First-principles data

Crystal & Symmetry & System & Method & Remark & ΔE_sub [eV] \\
\hline
Ge3Si3N8 & C2, #5 & In at the Si position (In_Si) (site 1 of 2), 1 in 6 & GGA-PBE & doubtful: it includes the strain energy of another functional's geometry & 4.01 \\
SnSi2CGe2 & P3m1, #156 & As at the Ge position (As_Ge) (3-fold site), under -2% of biaxial strain in the (0001) plane (on the ordered crystal's own axes), 1 in 8 & GGA-PBEsol & - & 0.32 \\
CoNi3Si8 & Pmmm, #47 & Sb at the Si position (Sb_Si) (next to 1 Co and 3 Ni), 1 in 16 & GGA-PBE & - & 1.93 \\
TaNbC & P3m1 & B substituting for C, 1 in 9 & GGA-PBE & doubtful: it includes the strain energy of another functional's geometry & 0.62 \\
Al4TeSe2S & P3m1, #156 & Si at the Al position (Si_Al) (site 4 of 4), under +0.75% of biaxial strain in the (0001) plane (on the ordered crystal's own axes), 1 in 16 & PBE+D3(BJ) & - & 1.76 \\
rutile-type iridium dioxide & - & Cr at the Ir position (Cr_Ir), 1 in 8 & GGA-PBE & doubtful: it includes the strain energy of another functional's geometry & -3.48 \\
IrCuAl4 & R-3m, #166 & Pt at the Ir position (Pt_Ir), 1 in 4 & GGA-PBE & - & -0.51 \\
Ge2Si5C & I-4, #82 & As at the Si position (As_Si) (next to 4 Si), 1 in 20 & r²SCAN & doubtful & 0.22 \\
β-nickel monoaluminide & - & Zn at the Al position (Zn_Al), 1 in 16 & DFT-LDA & - & 0.80 \\
W2SSeTe2 & P3m1, #156 & Sb at the Te position (Sb_Te) (site 1 of 2), 1 in 8 & PET-OMAD-S (machine-learned potential) & doubtful: it includes the strain energy of another functional's geometry & 0.52 \\
InGa2As3 & Imm2, #44 & Ge at the As position (Ge_As) (next to 3 Ga and 1 In), 1 in 15 & SevenNet-0 (machine-learned potential) & - & 0.69 \\
BaSi6N8O & Cm, #8 & Ga at the Si position (Ga_Si) (next to 3 N and 1 O), 1 in 12 & DFT-LDA & doubtful: it includes the strain energy of another functional's geometry & 4.36 \\
SnGe3 & P-3m1, #164 & In at the Ge position (In_Ge) (site 2 of 3), 1 in 24 & r2SCAN+D3(BJ)-ATM & doubtful: it includes the strain energy of another functional's geometry & 0.59 \\
Li2TaNbO6 & R3, #146 & Zr at the Ta position (Zr_Ta), 1 in 4 & GGA-PBEsol & doubtful & 1.55 \\
GaBAs2 & R3m, #160 & Si at the Ga position (Si_Ga), 1 in 7 & GGA-PBEsol & - & 0.78 \\
PbFCl-type zirconium oxide sulfide & - & Se at the S position (Se_S), 1 in 8 & MACE-MPA-0 (machine-learned potential) & - & 0.59 \\
La4BiSb3 & Pm-3m, #221 & Sn at the Bi position (Sn_Bi), 1 in 4 & GGA-PBE & - & 1.09 \\
CdI2-type tin(IV) selenide & - & Ga at the Sn position (Ga_Sn), 1 in 9 & SevenNet-l3i5+D3(BJ) (machine-learned potential) & - & 0.32 \\
AlBN2 & P3m1, #156 & Ge at the Al position (Ge_Al), 1 in 9 & DFT-LDA & doubtful: it includes the strain energy of another functional's geometry & 5.02 \\
indium gallium zinc oxide & R3m, #160 & Ge at the Ga position (Ge_Ga), 1 in 4 & PET-OMat-S (machine-learned potential) & - & 1.50 \\
CdHgSSe & R3m, #160 & Sb at the Hg position (Sb_Hg), under -1.5% of biaxial strain in the (0001) plane (on the ordered crystal's own axes), 1 in 7 & SevenNet-0+D3(BJ) (machine-learned potential) & - & 0.24 \\
In2GaSb3 & P3m1 & Mg substituting for Ga, 1 in 4 & r²SCAN & - & -0.05 \\
ZrSn2SSe5 & P3m1, #156 & Al at the Sn position (Al_Sn) (site 2 of 2), 1 in 8 & r2SCAN+rVV10 & doubtful: it includes the strain energy of another functional's geometry & -0.30 \\
AuCu3Sn4 & C2/m, #12 & Li at the Au position (Li_Au), 1 in 4 & r²SCAN & doubtful: it includes the strain energy of another functional's geometry & 0.20 \\